Computed values

orthorhombic RuCoPt3Al5 in Amm2, No. 38
functional: PBE
V/N: 13.8 Å³ per atom